First-principles data

Within DFT-LDA, trigonal Ge4Si5C3 in #156 (P = 6 GPa) is found to have a calculated band gap of 0.00 eV.

Within SCAN, InHgO in Cmme (at 9 GPa) is found to have a calculated band gap of 0.00 eV.